DFT results

vdW-DF-cx run on ordered W0.5Mo0.5S4 (Amm2, no. 38) finished: energy of formation = -0.53 eV/atom